Calculated properties

Crystal; Space group; Case; Functional; Remark; Surface energy [J/m2]; observed
BaRh2; Fd-3m; (100) surface; DFT (r2SCAN); -; 1.0; -
Sc6Fe2Al; Immm; (110) surface; DFT (r2SCAN); -; 1.3; -
Zr2Ge; I4/mcm; (103) slab; DFT (r2SCAN); -; 2.1; -
coesite (SiO2); C2/c; (010) surface; DFT (r2SCAN); -; 1.7; SiO2 (phase not stated): mean surface energy 0.287 J/m² (surface free energy in vacuo)
Ag2HgSiTe4; I-4; (101) slab; r²SCAN+rVV10; -; 0.3; -
Er3Au3Sb4; I-43d; (100) surface; r²SCAN+rVV10; -; 1.3; -
Be2SnSiP4; I-4; (112) surface; DFT (r2SCAN); may be polar; 1.2; -
Fe5Ir; Cmmm; (100) slab; DFT (r2SCAN); -; 2.5; -
C15 Laves phase TaV2; -; (111) slab; DFT (r2SCAN); -; 2.9; -
Nb2Fe3Co; P63/mmc; (11-20) surface; DFT (r2SCAN); -; 2.7; -
HfTiN; P3m1; (01-12) surface; DFT-PBEsol; -; 2.1; -
CaEuTbNbO6; P-1; (110) slab; DFT (r2SCAN); may be polar; 1.2; -